Crystal; Space group; Case; Theory; Remark; Defect formation energy [eV]
Ta2Pt9Ag; P4/mmm; neutral platinum vacancy defect (Vac_Pt) (site 4 of 4), 24-site supercell, all Δμ = 0 relative to the elemental phases; MACE-MPA-0 (machine-learned potential); -; 1.50
Y6Al2N; Fm-3m; neutral aluminum vacancy defect (Vac_Al), 36-site supercell, all Δμ = 0 relative to the elemental phases; DFT (LDA); doubtful: it includes the strain energy of another functional's geometry; 3.36
Ca2Au2PSb; P3m1; neutral calcium vacancy defect (Vac_Ca) (site 2 of 2), 24-site supercell, all Δμ = 0 relative to the elemental phases; r²SCAN+SOC; doubtful: it includes the strain energy of another functional's geometry; 3.20
CdZnSnSe4; I-4; neutral tin vacancy defect (Vac_Sn), 35-site supercell, all Δμ = 0 relative to the elemental phases; DFT-PBEsol; -; 3.63
CdZn7S6Se2; P3m1; neutral lithium at an interstitial site (Li_i), 48-site supercell, all Δμ = 0 relative to the elemental phases; rev-vdW-DF2; doubtful: it includes the strain energy of another functional's geometry; 0.61
W2S2SeTe; P3m1; neutral S vacancy (site 2 of 4), 36-atom cell, from the pure elements; MACE-MPA-0 (machine-learned potential); doubtful: it includes the strain energy of another functional's geometry; 3.03
InGaAs2; Pmm2; neutral Ga vacancy (site 1 of 2), 24-atom cell, from the pure elements; DFT-PBEsol; doubtful; 3.05
Fe8Co7Ni; I4/mmm; neutral nickel antisite on the cobalt site (Ni_Co) (site 3 of 4), 32-site supercell, all Δμ = 0 relative to the elemental phases; DFT-PBEsol; -; 0.27
CaCo2SiP; I4mm; neutral Co-on-Si antisite, 25-atom cell, from the pure elements; vdW-DF-cx; doubtful: it includes the strain energy of another functional's geometry; 2.15
ZrCu3; C2/m; neutral Cu vacancy (site 2 of 3), 36-atom cell, Zr-rich; DFT-r2SCAN; -; 1.00
Cd5ZnS2Se4; Cm; neutral zinc interstitial (Zn_i), 36-site supercell, all Δμ = 0 relative to the elemental phases; DFT-HSE06; doubtful: it includes the strain energy of another functional's geometry; 2.25
β-KP2BiSe6; -; neutral selenium vacancy defect (Vac_Se) (site 2 of 6), 40-site supercell, all Δμ = 0 relative to the elemental phases; DFT-PBEsol; -; 0.61
TbCuSi; P6_3/mmc; neutral terbium vacancy defect (Vac_Tb), 24-site supercell, all Δμ = 0 relative to the elemental phases; PET-OMat-S (machine-learned potential); -; 4.10
Sn2GeSi; Pm; neutral tin interstitial (Sn_i), 24-site supercell, all Δμ = 0 relative to the elemental phases; DFT-HSE06; doubtful: it includes the strain energy of another functional's geometry; 2.66
TeAsI; P2_1/m; neutral arsenic antisite on the iodine site (As_I), 24-site supercell, all Δμ = 0 relative to the elemental phases; r²SCAN+rVV10; doubtful: it includes the strain energy of another functional's geometry; 2.18
Y2Ni3IrGe4; P-4m2; neutral nickel vacancy defect (Vac_Ni) (4-fold site), 30-site supercell, all Δμ = 0 relative to the elemental phases; DFT-PBEsol; -; 1.50